First-principles data

[r²SCAN+rVV10] AlN(10-10), with one NH2 on each top Al and one H on each top N, reaction N-AlMe(OiPr)* + H → N-Al(OiPr)* + CH4 (ligand's removal by a hydrogen atom; following N-H* + AlMe2(OiPr) → N-AlMe(OiPr)* + CH4; the grafted Al is bonded to one N and one NH2 of the surface), 0.93 nm² cell (remark: not checked against measurements): barrier height referenced to the adsorbed state = 0.90 eV, apparent activation energy (TS relative to the separated reactants) = 0.64 eV, barrier for the back reaction of the adsorbed products = 2.08 eV
[HSE06 on r²SCAN geometries] amorphous indium gallium oxide with an atomic In:Ga ratio of 1:5, Ga atom (neighbours O at 1.77, 1.83 and 1.93 Å; H at 1.75 Å; nearest metal Ga at 3.14 Å; 1.75 Å from the defect) with the most spin in its sphere at an O vacancy holding two H (charge +1; as H2; the missing O was bonded to 1 In and 2 Ga; nearest metals Ga at 1.9 Å, Ga at 2.2 Å, In at 2.4 Å, Ga at 3.3 Å and Ga at 3.6 Å) (remark: a learned potential made the glass; this form is never the stable one in HSE06): integrated s spin density within the atom's PAW sphere = 0.071 electrons, on-site p spin magnetisation within the PAW radius = 0.106 electrons, d-orbital spin population in the atom's PAW sphere = 0.017 electrons
[transition-state theory on r²SCAN+rVV10] porous organosilica glass (SiCOH) with Me/Si = 2/3 (simulation cell: Si₂₇C₁₈O₄₅H₅₄), one CO molecule, diffusion bottleneck in a single cell, its center 2.83 Å from the closest atom of the guest-free glass, closest contact d(C–H) = 2.77 Å (remark: not checked against measurements; the glass is a bond-switching model; the top is approximate, as no saddle converged; uncertain by an order of magnitude or more; a real film may be far more permeable): log10 of that cell's dilute-gas permeability in mol/(m s Pa) at 25 °C = -11.5, log10 of that cell's dilute-gas permeability in mol/(m s Pa) at 200 °C = -12.1, log10 of that cell's dilute-gas permeability in mol/(m s Pa) at 400 °C = -12.3
[r²SCAN+rVV10//rev-vdW-DF2] AlH(CH₃)₂I* -> Al(CH₃)₂I* + H* on γ-TiAl(110) with Al termination (remark: the same calculation in rev-vdW-DF2 missed its lab check; an adsorbate has partly split; the slab's lower magnetic state isn't used; a reactant or product has no intact minimum): activation barrier relative to the adsorbed reactant = 0.00 eV
[scalar-relativistic ωB97M-V] neutral Sr atom interacting with a neutral Mo atom in vacuum, lowest-lying state found, measured from the free-atom dissociation limit (remark: not checked against measurements): pair potential V(r) at r = 0.8 Å = 492.7 eV, pair potential V(r) at r = 0.9 Å = 312.2 eV, pair potential V(r) at r = 1 Å = 199.3 eV, pair potential V(r) at r = 1.1 Å = 127.9 eV, pair potential V(r) at r = 1.2 Å = 82.97 eV, pair potential V(r) at r = 1.3 Å = 54.33 eV
[r²SCAN+rVV10] clean cobalt (0001) surface, reaction Cl* + SiMe3* → SiMe3Cl (ligand's removal by a reducing agent's fragment; following SiMe3Cl → SiMe3* + Cl*; the grafted Si is bonded to three Co of the surface), 0.84 nm² supercell: net Bader charge of the reacting Si atom at the saddle point = 2.69 e, net Bader charge of the reacting Cl atom at the saddle point = -0.69 e
[r2SCAN meta-GGA] zinc-blende GaP (F-43m), O on P's site next to Zn on Ga's site, net spin 0 μB at charge 0 and 1 μB at charge -1 (remark: one charge is never the lowest (negative U); such values missed their lab check): reorganization energy in charge state 0, from the optimized geometry of charge state -1 = 0.66 eV, reorganization energy in charge state -1, from the optimized geometry of charge state 0 = 0.10 eV
[CCSD(T)//ωB97X-D3(BJ)] electron-induced heterolytic dissociation AlH₃(AsH₃) → AlH₃⁻ + AsH₃⁺ in the gas phase (remark: not checked against measurements): thermochemical threshold E_th(0 K) = 9.75 eV
[binary-encounter-Bethe (BEB) theory on Hartree-Fock orbitals with an ωB97M-V threshold] gaseous PtCl2(CO)2, name: dicarbonyldichloroplatinum (remark: not checked against measurements; Hartree-Fock's electronic state may differ from DFT's): σ_max (total electron-impact ionization) = 15.8 Å², electron energy E_max at peak ionization cross section = 82 eV
[rev-vdW-DF2] CH₃CH₂CH₃/Ru(0001): r(C–C) within the adsorbate = 1.52 angstrom
[ωB97M-V/SMD//B3LYP-D4] the intermediate in the aqueous cleavage of the In-O bond of In(OH)2(H2O)-OSn(OH)3 (a cluster model of an oxide of In, Ga, Zn or Sn, such as IGZO or ITO) by HF, 3 further explicit waters, etchant at 1 mol/L, a path on which the metal first binds the new group; at this point: with the bond whole and a new group other than water on the metal: In(central)–O(leaving) Wiberg index = 0.34, IAO charge on the central In atom = 1.61 e, intrinsic atomic orbital (IAO) charge of the departing oxygen = -0.87 e, Wiberg bond index (WBI) for the new In-F bond = 0.42
[PBEsol at r²SCAN's lattice] diamond cubic Si (Fd-3m), Bi on Si's site next to interstitial N, charge +1, Cs symmetry, local vibrational mode: the 2nd highest of 3: harmonic wavenumber for a supercell of 64 lattice sites with single-k-point sampling = 757 cm-1
[HSE06 hybrid DFT] zircon (ZrSiO₄), vacancy on the O sublattice (V_{O}), charge state -1, total spin 1/2, point group approx. Cs: spin population summed over all O atoms = 0.22 electrons, spin population summed over all Si atoms = 0.04 electrons, spin population summed over all Zr atoms = 0.74 electrons
[PBE0-D3(BJ)//ωB97X-D3(BJ)] an intermediate of the gas-phase ligand exchange AlF3 + AlI3 → AlF2I + AlFI2, singlet, with both the old and the new bonds (remark: not checked against measurements): enthalpy minus the summed enthalpies of the isolated reactants, all at 298 K = -152.5 kJ/mol
[r2SCAN meta-GGA] cubic boron nitride, N-site O (O_{N}), charge +1, atom: N with 4 B at 1.53 to 1.58 Å, 2.5 Å from the defect: ground-state partial charge on nitrogen from Bader analysis = -2.20 e, shift in the QTAIM atomic charge of N from its value in the defect-free crystal = -0.01 e
[HSE06 hybrid DFT] monoclinic HfO2 (P21/c), Mg on Hf's site next to interstitial Cu, in its lowest form at each charge (remark: the supercell may bias an open shell's anisotropy; not checked against measurements): ε(+1/0) − E_VBM at ΔV/V = -1.5% (hydrostatic) = 1.137 eV, ε(+1/0) − E_VBM at ΔV/V = +1.5% (hydrostatic) = 1.135 eV, defect level E(+1/0) − E_v, (001) biaxial strain of -2% = 1.184 eV, defect level E(+1/0) − E_v, (001) biaxial strain of +2% = 1.130 eV, ε(+1/0) − E_VBM under [100] uniaxial stress at -1% strain = 1.135 eV, ε(+1/0) − E_VBM under [100] uniaxial stress at +1% strain = 1.125 eV
[RPBE ΔSCF on r²SCAN+rVV10 geometries] bare, unpassivated NiSi(010) (space group No. 62, Pnma setting, b shortest), surface Ni atom (bonded to 4 Si, and to Ge of the adsorbate; 0.1 Å above the adsorbate-free surface's top heavy atom) beside reacted GeCl4 (split into Cl3Ge (on Ni and Si) and Cl (on Si)), adsorption density 0.89 nm⁻² (remark: its lab check passed, but had no case like this; the thin slab distorts; the surface is metastable, as it has a lower form; other products may be lower): E_B(Ni 2p3/2) − E_B(substrate Ni 2p3/2) = -0.34 eV
[r²SCAN+rVV10] clean (111) surface of copper, reaction Ru(chd)(CO)3 → RuC8H7O2* + H* + CO* (in which further bonds part too; Ru(chd)(CO)3 = tricarbonyl(1,3-cyclohexadiene)ruthenium), surface cell area 0.88 nm² (remark: this method missed its lab check on barriers): apparent barrier (transition state vs. separated reactants) = -0.02 eV
[r2SCAN meta-GGA] amorphous indium zinc oxide with an atomic In:Zn ratio of 1:3, O atom (bonded to 4 Zn at 1.92 to 2.17 Å), quenched, defect-free, sample ID 1 (remark: such values missed their lab check; a learned potential made the glass): ¹⁷O quadrupole coupling constant (C_Q) = -2.16 MHz, asymmetry parameter of the nuclear quadrupole interaction = 0.60
[optB88-vdW//r²SCAN+rVV10] OH-terminated amorphous SiO₂ (4.1 OH nm⁻²), reaction [C5H7O2]* + MoF6 → F* + [C5H7O2]MoF5* at a full inhibitor layer of acetylacetone (enol) (bound by Hacac → C5H7O2* + H*; 0.7 per nm²), surface cell area 1.45 nm² (remark: not checked against measurements; an unconfirmed saddle; one patch of a glass that a learned potential made; the slab has a lower form): apparent barrier (transition state vs. separated reactants) = 0.24 eV, surface reaction barrier starting from the adsorbed state = 1.08 eV
[ωB97M-V//ωB97X-D3(BJ)] gaseous Ge(OH)(dmap), name: (1-dimethylamino-2-propoxo)(hydroxo)germanium (remark: not checked against measurements): ionisation energy (vertical) = 8.29 eV, IP_ad = 7.62 eV
[ωB97M-V/SMD//B3LYP-D4] first transition state in the aqueous cleavage of the Mo-O bond of MoO2(OH)-OMoO2OH (a cluster model of MoO3) by HF2⁻ with NH4⁺, 3 further explicit waters, etchant at 1 mol/L, its parts already together, a path on which the metal first binds the new group; at this point: Mo-F forms and H transfer: Mo(central)–O(leaving) Wiberg index = 0.77, IAO charge on the central Mo atom = 1.94 e, intrinsic atomic orbital (IAO) charge of the departing oxygen = -0.82 e, Wiberg bond index of the forming Mo–F bond = 0.08
[r²SCAN+rVV10] Si₀.₅Ge₀.₅(100)-(2×1) slab whose dimer atoms each carry one H, reaction Si-H* + MoO2Cl2 → Si-MoO2Cl* + HCl (ligand exchange on a hydrogen-ended surface), 1.22 nm² supercell (remark: one random arrangement of the alloy): new Mo-Si bond length in the product = 2.54 angstrom
[ωB97M-V/SMD//B3LYP-D4] first transition state in the aqueous cleavage of the Si-Si bond of Si(SiH3)(CH3)(OH)-SiH3 (a cluster model of silicon with carbon) by water, 3 further explicit waters, in pure water, direct path with no adduct; at this point: Si-O forms, Si-Si breaks and H transfer: Wiberg bond index of the Si–Si bond to the leaving group = 0.28, IAO charge on the central Si atom = 1.28 e, intrinsic atomic orbital (IAO) charge of the departing silicon = -0.20 e, Wiberg bond index of the forming Si–O bond = 0.60
[DFT (PBEsol)] vanadium-doped monoclinic HfO₂, S.G. P21/c, cation-site fractions 12.5% V and 3.12% compensating vacancies, fully relaxed, single Hf₂₇V₄O₆₄ SQS (remark: not checked against measurements): one third of the trace of the optical dielectric tensor = 5.29
[r²SCAN+rVV10 on rescaled rev-vdW-DF2 geometries] substitutional P at the Ti site 0.6 Å below the Si/Ti-terminated C54-TiSi₂(131) surface, lattice constants ordered a < b < c, phosphorus displaced from the site upon relaxation (remark: the same calculation in rev-vdW-DF2 missed its lab check on pure metals; run without spin, though it may be magnetic; metastable, as the impurity lies lower away from the site): substitution energy of P for Ti (P referenced to gas-phase PH₃ minus 3/2 H₂, Ti to solid Ti) = 2.28 eV, segregation energy E_seg with respect to the same type of site at a depth of 4.6 Å (negative if this site is favoured) = -1.59 eV
[LDA on r²SCAN+rVV10 geometries] Pca2_1 ZrO₂ (110) slab in vacuum (8 cation layers), polarization along c, HF adsorbed on both sides, 1 per side per 37 Å² surface cell (remark: not checked against measurements; sensitive to the arrangement of H): absolute vacuum-level difference between the two surfaces = 0.00 eV
[HSE06 hybrid DFT] sinoite (disilicon dinitride oxide), C–vacancy complex (C_{N}–V_{N}), charge -1, spin 1/2, about C1 symmetry, nucleus: N with 3 Si at 1.70 to 1.75 Å, 1.75 Å from the atom with the most spin: ¹⁴N isotropic hyperfine coupling constant = 25.9 MHz, ¹⁴N dipolar HFCC A_dip (A∥ = A_iso + 2A_dip) = 2.33 MHz, C_Q(¹⁴N) = -2.24 MHz, nuclear quadrupole coupling asymmetry η = 0.09, integrated spin magnetization in the atom's Voronoi volume = 0.051 electrons, PAW-sphere s spin population of the atom = 0.009 electrons
[ωB97M-V/SMD//B3LYP-D4 with no outer waters] ligand substitution in aqueous medium ([Zr(OH)₄(H₂O)₂] + C₃H₇NO₂ ⇄ [Zr(C₃H₆NO₂)(OH)₃(H₂O)] + 2 H₂O), ligand, in any protonation state: L-alaninate (remark: not checked against measurements, and ωB97M-V/SMD's mean absolute error on binding constants is 8.1 log units): log K at 25 °C = 6.6, ΔG° of reaction at 25 °C = -37.9 kJ/mol
[r2SCAN meta-GGA] amorphous InGaZnO4, O atom (bonded to 1 In, 1 Ga and 2 Zn; to 1 In, 1 Ga and 1 Zn without the defect; 2.59 Å from the defect) at an O vacancy holding two H (charge 0; as two H on metals; the missing O was bonded to 2 Ga and 1 Zn; nearest metals Ga at 1.9 Å, Zn at 2.1 Å, Ga at 2.5 Å, Ga at 3.1 Å and Zn at 3.4 Å) (remark: not checked against measurements; a learned potential made the glass; with the core hole its sign may differ): O 1s binding energy shift without final-state effects, relative to the O average in the defect-free film = -0.31 eV, O 1s binding energy shift in the initial-state approximation, relative to the same atom without the defect = -0.01 eV
[rev-vdW-DF2] Cu substituting for one Al atom in the top layer of Al/Co-terminated CoAl(110) (remark: this method missed its lab check on pure metals): Cu-for-Al substitution energy vs. solid copper and aluminum = 1.77 eV, segregation energy E_seg with respect to the same type of site at a depth of 4.1 Å (negative if this site is favoured) = -0.03 eV
[DFT (PBEsol)] Pca2₁ ZrO₂ with Sc on 12.5% and Nb on 12.5% of the cation sites, stress-free, one Zr₂₄Sc₄Nb₄O₆₄ SQS, monodomain, 1 = long axis, 3 = polarization direction with fluorite as the nonpolar reference (remark: not checked against measurements): piezoelectric stress constant e33 = -1.60 C/m2, piezoelectric stress constant e31 = -2.12 C/m2, piezoelectric stress constant e32 = -1.99 C/m2, piezoelectric stress constant e15 = -0.38 C/m2, piezoelectric stress constant e24 = 0.81 C/m2